Calculated properties

DFT-PBEsol predicts that CrGe2SeS2 (Immm, orthorhombic) (remark: doubtful: the cell and its end members may not have kept one structure) has a mixing enthalpy with respect to Immm CrGe2Se3 and Immm CrGe2S3 of 6.514 meV atom⁻¹.